DFT results

Task: estimate the SevenNet-l3i5 (machine-learned potential) result for trigonal gold(I) phosphide (Au₃P) (No. 164) (remark: without LO-TO splitting).
Answer: highest zone-center phonon frequency 216 cm-1